Pd2Cr2C, (10-11) film, about 7 Å thick (on the ordered crystal's own axes), with Ti for the outermost Cr / hybrid DFT (HSE06) / theoretical band gap: 0.00 eV
Mo3W2S6Se4 (Cm), neutral vacant molybdenum site (Va_Mo) (site 1 of 3), 30-atom cell, from the pure elements / PET-OMat-S+D3(BJ) (machine-learned potential) / ΔEf: 5.68 eV
Al2Ag3Sr (P6/mmm) / PET-OMAD-S (machine-learned potential) / ΔEf: -0.26 eV atom⁻¹
Pd4Cr (I4/m), (110) face, 12.9 Å film / DFT (r2SCAN) (remark: not the ground state) / density of states within about 0.2 eV of the Fermi energy: 1.058 states/eV per atom / spin polarization near the Fermi level: 68.84 % / largest atomic spin magnetic moment: 3.451 μB
Cd3Zr (Pm-3m), (111) face, 7.5 Å film / SevenNet-0 (machine-learned potential) / E_surf: 0.83 J/m²
Ag2GeSbS4 (Pmn21) / hybrid DFT (HSE06) / theoretical band gap: 0.00 eV
Zn4ZrY (F-43m) / DFT (r2SCAN) / cell parameter a: 7.500 Å
Ba2Ga3Si (P-6m2), (11-20) surface, 6.5 Å film / BLYP / work function φ: 2.21 eV
GaPdRuHf (I-4m2) / optB88-vdW (remark: doubtful: it includes the strain energy of another functional's geometry) / ΔEf: -0.65 eV atom⁻¹
SnCdEu (P63mc), (10-10) face, 8.5 Å film / DFT (PBEsol) (remark: doubtful) / density of states within about 0.2 eV of the Fermi energy: 1.677 states/eV per atom
CuBaO2 (P3121) / OFR2 / density of states within about 0.4 eV of the Fermi energy: 0.548 states/eV per atom
Zr10Ga3Sb3 (P-62m) / BLYP / density of states within about 0.4 eV of the Fermi energy: 0.657 states/eV per atom